DFT results

We ran HSE on AlPt2Sc2 [Immm] and found that its calculated band gap is 0.00 eV.
We ran LDA (VWN) on Pd5Ni5Ta2 [Pmmm] and found that its calculated band gap is 0.00 eV.